Calculated properties

Within DFT-HSE06, AgLuF₄ (space group #62) is found to have an enthalpy of formation of -3.19 eV/atom.